Relaxed structures from a DFT study of the aqueous oxidation of the Si-Si bond of SiF3-Si(GeH3)3 (a cluster model of SiGe) by peracetic acid; 3 further explicit waters, multistep oxidation

They can include metastable forms and fragments. Learned potentials proposed many of the starting structures.

The reactants' complex (2 C, 3 F, 3 Ge, 19 H, 6 O and 2 Si atoms, singlet), relaxed in B3LYP-D4 in a continuum of water:
35
pbc="F F F"
F 1.211 -1.426 1.735
Si 1.978 -0.245 0.96
F 3.502 -0.446 1.463
F 1.559 1.119 1.699
Si 1.887 -0.25 -1.356
Ge 0.414 -1.995 -2.078
Ge 4.121 -0.686 -2.101
Ge 1.196 1.941 -2.061
O -0.766 -0.082 0.471
O -1.5 0.762 -0.411
C -1.971 1.867 0.206
C -2.627 2.778 -0.785
O -1.845 2.077 1.395
O -2.163 -2.233 0.707
O -1.164 0.459 3.613
O -1.881 -2.177 3.387
H 0.299 -3.09 -1
H -0.986 -1.437 -2.384
H 0.988 -2.627 -3.363
H 4.154 -0.67 -3.643
H 4.602 -2.067 -1.612
H 5.091 0.391 -1.575
H 0.022 1.83 -3.05
H 2.378 2.633 -2.77
H 0.769 2.802 -0.86
H -1.34 -0.928 0.504
H -2.846 2.266 -1.73
H -1.934 3.612 -0.98
H -3.545 3.186 -0.34
H -1.642 -2.965 0.339
H -1.638 -1.223 3.502
H -1.326 0.928 2.766
H -0.207 0.523 3.751
H -2.69 -2.3 3.906
H -2.104 -2.328 1.695

The products' complex (2 C, 3 F, 3 Ge, 19 H, 6 O and 2 Si atoms, singlet), relaxed in B3LYP-D4 in a continuum of water:
35
pbc="F F F"
F 1.088 2.259 -2.126
Si -0.119 1.163 -2.008
F -1.246 2.424 -1.915
F 1.064 -0.086 -2.146
Si -0.986 1.325 0.96
Ge -3.364 1.6 0.959
Ge -0.322 -0.19 2.693
Ge 0.133 3.416 1.298
O -0.5 0.598 -0.479
O 2.65 -0.811 -0.181
C 2.537 -1.961 0.451
C 3.638 -2.226 1.428
O 1.6 -2.742 0.264
O -1.095 -2.251 -3.096
O -0.872 0.495 -3.339
O -0.713 -2.052 -0.596
H -3.811 2.762 0.046
H -4.046 0.307 0.462
H -3.867 1.89 2.389
H -0.747 0.374 4.065
H -0.977 -1.575 2.518
H 1.209 -0.378 2.701
H -0.335 4.502 0.309
H 1.661 3.251 1.154
H -0.168 3.905 2.73
H 1.939 -0.65 -0.856
H 3.571 -3.249 1.815
H 3.539 -1.509 2.26
H 4.615 -2.051 0.954
H -1.679 0.955 -3.616
H -0.875 -2.235 -1.606
H -1.068 -1.291 -3.33
H -0.689 -1.053 -0.499
H 0.225 -2.362 -0.335
H -1.987 -2.554 -3.328

An intermediate (2 C, 3 F, 3 Ge, 19 H, 6 O and 2 Si atoms, singlet), relaxed in B3LYP-D4 in a continuum of water:
35
pbc="F F F"
F 1.463 -1.968 1.932
Si 1.399 -1.143 0.521
F 3.08 -1.19 0.344
F 1.218 -2.218 -0.722
Si 1.398 1.206 0.315
Ge -0.512 2.307 1.238
Ge 1.724 1.764 -1.99
Ge 3.312 2.027 1.496
O -0.406 -0.974 0.667
O -1.101 -2.232 0.91
C -1.746 -2.241 2.097
C -2.411 -3.569 2.316
O -1.758 -1.303 2.865
O -1.845 -0.388 -1.457
O -0.313 -1.693 -3.027
O -2.125 2.041 -2.242
H -0.407 3.832 1.006
H -1.853 1.829 0.649
H -0.558 2.07 2.764
H 3.111 1.273 -2.46
H 0.662 1.125 -2.908
H 1.666 3.294 -2.188
H 3.259 3.567 1.612
H 4.622 1.649 0.772
H 3.373 1.449 2.927
H -1.921 0.597 -1.735
H -1.841 -4.106 3.091
H -2.438 -4.175 1.402
H -3.428 -3.396 2.694
H -1.325 -0.467 -0.599
H 0.166 -1.078 -3.607
H 0.348 -1.979 -2.366
H -1.27 -0.885 -2.157
H -2.227 2.632 -1.477
H -1.315 2.346 -2.684

The products' complex (2 C, 3 F, 3 Ge, 19 H, 6 O and 2 Si atoms, singlet), relaxed in B3LYP-D4 in a continuum of water:
35
pbc="F F F"
F -3.193 -1.655 -0.023
Si -1.653 -2.006 0.13
F -1.294 -2.015 1.673
F -1.556 -3.542 -0.294
Si -0.077 -0.084 -1.906
Ge 2.228 -0.646 -2.233
Ge -1.302 -0.452 -3.932
Ge -0.336 2.196 -1.228
O -0.701 -1.159 -0.785
O -2.037 0.682 1.162
C -1.762 1.091 2.285
C -2.74 1.807 3.174
O -0.568 0.939 2.835
O 1.296 -0.1 1.395
O 1.821 -2.772 0.892
O 3.791 1.097 1.526
H 3.165 0.04 -1.221
H 2.411 -2.175 -2.111
H 2.663 -0.222 -3.652
H -2.814 -0.253 -3.692
H -1.085 -1.889 -4.455
H -0.847 0.536 -5.025
H 0.321 2.514 0.126
H 0.369 3.047 -2.311
H -1.816 2.623 -1.19
H 1.314 -3.465 1.342
H -2.86 1.243 4.113
H -2.342 2.8 3.437
H -3.71 1.912 2.674
H 0.108 0.482 2.222
H 1.448 -1.06 1.248
H 1.754 -2.988 -0.052
H 4.078 1.124 0.598
H 3.744 2.029 1.792
H 2.181 0.318 1.485

An intermediate (2 C, 3 F, 3 Ge, 19 H, 6 O and 2 Si atoms, singlet), relaxed in B3LYP-D4 in a continuum of water:
35
pbc="F F F"
F 2.143 1.645 0.888
Si 0.75 0.773 1.329
F 1.438 0.394 2.806
F -0.752 0.123 1.896
Si 1.369 -1.137 0.056
Ge 1.958 -0.63 -2.207
Ge -0.166 -2.97 0.086
Ge 3.375 -2.018 1.023
O -0.124 1.466 -0.162
O -0.712 2.778 0.065
C -0.514 3.167 1.301
C -1.073 4.49 1.664
O 0.115 2.429 2.079
O -3.068 -0.653 0.765
O -2.185 0.395 -1.374
O -1.688 -1.32 -3.223
H 2.248 -1.909 -3.028
H 0.859 0.154 -2.959
H 3.237 0.238 -2.253
H 0.472 -4.239 -0.528
H -1.476 -2.708 -0.689
H -0.57 -3.323 1.537
H 4.468 -0.931 1.149
H 3.121 -2.579 2.442
H 3.973 -3.171 0.182
H -2.625 -0.086 -0.57
H -1.768 4.349 2.506
H -0.247 5.131 2.007
H -1.589 4.951 0.814
H -3.086 -1.622 0.701
H -1.331 0.776 -0.997
H -1.959 -0.294 -2.099
H -2.255 -0.446 1.28
H -0.877 -1.059 -3.691
H -1.464 -2.165 -2.798

A reactant or product on its own (3 F, 3 Ge, 9 H, 1 O and 2 Si atoms, singlet), relaxed in B3LYP-D4 in a continuum of water:
18
pbc="F F F"
F -1.768 0.105 2.985
Si -0.339 0.732 2.695
F -0.514 2.307 2.768
F 0.596 0.321 3.908
O 0.266 0.256 1.323
Si 0.177 -0.119 -0.325
Ge 2.329 -0.964 -0.934
Ge -1.544 -1.764 -0.581
Ge -0.366 1.906 -1.481
H 2.668 -2.223 -0.111
H 3.417 0.1 -0.681
H 2.332 -1.332 -2.43
H -1.656 -2.177 -2.062
H -2.902 -1.195 -0.12
H -1.223 -3.015 0.262
H -1.696 2.478 -0.948
H 0.739 2.963 -1.28
H -0.515 1.623 -2.989
